First-principles data

## MoO8V2 (space group P1, #1)
HSE results
calculated least direct gap: 3.77 eV

## CaCsGeSe3 (space group P-31m, #162)
GGA-PBE results
calculated least direct gap: 2.14 eV

## B6Co2CrMo (space group Amm2, #38)
GGA-PBE results
volume: 8.1 Å³ per atom

## Li9Sm3Tl4 (space group C2)
GGA-PBEsol results
remark: 4f moments left out
magnetic moment: 0.00 μB per atom

## RbInCrF4 (space group Cm)
r²SCAN results
density: 4.03 g/cm³
energy above competing phases: 222 meV/atom
cohesive energy: 3.92 eV/atom

## Cs2F6GaTl (space group Fm-3m, #225)
GGA-PBE results
volume: 20.4 Å³ per atom

## ScZrCo2Ga2 (space group Pmn21)
GGA-PBE results
density: 6.98 g/cm³
energy above competing phases: 11 meV/atom
cohesive energy: 4.80 eV/atom
states at Fermi level: 0.49 per eV per atom

## Ni3Bi (space group P63/mmc)
r²SCAN results
formation energy: 0.21 eV per atom

## NaO3P (space group R32, #155)
r²SCAN results
density: 2.52 g/cm³
energy above competing phases: 79 meV/atom
cohesive energy: 4.92 eV/atom
measured: NaO3P (amorphous): density = 2.48 g/cm³

## BaLa2O6Th (space group P-3m1, #164), gap: HSE06, wavelength: 589, thickness: 500
r²SCAN with independent particles and HSE06's gap, at 589 nm results
refractive index at 589 nm, if that lies below the direct gap: 2.05
birefringence at 589 nm, if that lies below the direct gap: 0.007

## Rb2Ni3Te4 (space group Fmmm)
r²SCAN results
formation energy: -0.54 eV per atom

## CsGeIO6 (space group P312, #149)
r²SCAN+rVV10 results
formation energy: -1.21 eV per atom